r2SCAN on r2SCAN+rVV10 geometries run on clean anatase TiO2(101), surface Ti atom (bonded to 5 O, and to C of the adsorbate; 0.7 Å below the adsorbate-free surface's top heavy atom; one of 2 alike) beside intact adsorbed MgCp2, surface coverage 0.86 nm⁻² (remark: partly dissociated, with a bond stretched by over 18%) finished: Bader charge of Ti (ground state) = 2.26 e, range of the initial-state Ti 2p3/2 shifts over the like atoms (highest less lowest) = 0.07 eV
r2SCAN on r2SCAN+rVV10 geometries run on clean GaN(10-10), Ti atom (bonded to 4 N, and to N of the surface) of intact adsorbed Ti(NMe2)4, surface coverage 1.01 nm⁻² (remark: partly dissociated, with a bond stretched by over 18%; less sure, as electrons probably drifted into a level that the hole pulls down) finished: Bader charge of Ti (with the core hole, counting its charge) = 1.77 e, adsorbate's gain of Bader electrons with the core hole (which overstates the charge transfer) = 0.47